Computed values

At the r2SCAN+rVV10 level, a free-standing (210) film of 5 cation layers cut from antipolar orthorhombic (Pbca) Hf0.5Zr0.5O2 (indexed on a 10.0 × 5.2 × 5.1 Å cell, Hf and Zr in alternate planes, bare) (remark: not checked against measurements) shows a mean nearest-neighbor cation–anion distance in cation layer 1 from the face with higher E_vac of 2.040 Å, a mean nearest-neighbor cation–anion distance in cation layer 2 from the face with higher E_vac of 2.143 Å, a mean nearest-neighbor cation–anion distance in cation layer 3 from the face with higher E_vac of 2.138 Å, a mean nearest-neighbor cation–anion distance in cation layer 4 from the face with higher E_vac of 2.137 Å and a mean nearest-neighbor cation–anion distance in cation layer 5 from the face with higher E_vac of 2.069 Å. At the r2SCAN+rVV10 level, a c-HfO2 (111) slab in vacuum (Fm-3m, 5 cation layers) (with 2 H2O taken up on each face per 44 Å² cell) (remark: not checked against measurements; the film left that phase as it relaxed, and what it became depends on the search) shows a bond length averaged over cation layer 1 as counted from each of the two surfaces of 2.113 Å, a bond length averaged over cation layer 2 as counted from each of the two surfaces of 2.118 Å and a bond length averaged over cation layer 3 as counted from each of the two surfaces of 2.120 Å. At the r2SCAN+rVV10 level, a freestanding (010)-oriented ZrO2 thin film 2 cation layers thick, cut from the ferroelectric orthorhombic Pca2_1 phase (polar axis c, with 2 H2O taken up on each face per 27 Å² cell) (remark: not checked against measurements) shows a bond length averaged over cation layer 1 as counted from each of the two surfaces of 2.140 Å. At the r2SCAN+rVV10 level, a free-standing (101) film of 10 cation layers cut from rutile (P42/mnm) SnO2 (bare) (remark: not checked against measurements) shows a bond length averaged over cation layer 1 as counted from each of the two surfaces of 2.041 Å, a bond length averaged over cation layer 2 as counted from each of the two surfaces of 2.061 Å, a bond length averaged over cation layer 3 as counted from each of the two surfaces of 2.062 Å, a bond length averaged over cation layer 4 as counted from each of the two surfaces of 2.061 Å and a bond length averaged over cation layer 5 as counted from each of the two surfaces of 2.061 Å. According to r2SCAN+rVV10, a freestanding rutile-type TiO2 (P42/mnm) nanosheet with (101) faces and a thickness of 10 cation layers (bare) (remark: not checked against measurements) has a bond length averaged over cation layer 1 as counted from each of the two surfaces of 1.877 Å, a bond length averaged over cation layer 2 as counted from each of the two surfaces of 1.944 Å, a bond length averaged over cation layer 3 as counted from each of the two surfaces of 1.953 Å, a bond length averaged over cation layer 4 as counted from each of the two surfaces of 1.952 Å and a bond length averaged over cation layer 5 as counted from each of the two surfaces of 1.954 Å. At the r2SCAN+rVV10 level, a free-standing (0001) film of 9 cation layers cut from layered hexagonal (P63/mmc) AlN (indexed on a 3.3 × 3.3 × 4.1 Å cell, bare) (remark: not checked against measurements) shows a bond length averaged over cation layer 1 as counted from each of the two surfaces of 1.922 Å, a bond length averaged over cation layer 2 as counted from each of the two surfaces of 1.946 Å, a bond length averaged over cation layer 3 as counted from each of the two surfaces of 1.943 Å, a bond length averaged over cation layer 4 as counted from each of the two surfaces of 1.943 Å and a bond length averaged over cation layer 5 as counted from each of the two surfaces of 1.943 Å. At the r2SCAN+rVV10 level, an unsupported (10-10) slab of corundum-type α-Al2O3 (space group R-3c) containing 4 cation layers (indexed on a 4.8 × 4.8 × 13.0 Å cell, bare) (remark: not checked against measurements; the film left that phase as it relaxed, and what it became depends on the search) shows a bond length averaged over cation layer 1 as counted from each of the two surfaces of 1.794 Å and a bond length averaged over cation layer 2 as counted from each of the two surfaces of 1.877 Å. According to r2SCAN+rVV10, an unsupported MgO(100) film (NaCl structure, Fm-3m, 8 cation layers) (2×2 cell, with 1 × (O replaced by 2 F) on each face per 35 Å² cell) (remark: not checked against measurements) has a bond length averaged over cation layer 1 as counted from each of the two surfaces of 2.095 Å, a bond length averaged over cation layer 2 as counted from each of the two surfaces of 2.088 Å, a bond length averaged over cation layer 3 as counted from each of the two surfaces of 2.096 Å and a bond length averaged over cation layer 4 as counted from each of the two surfaces of 2.094 Å.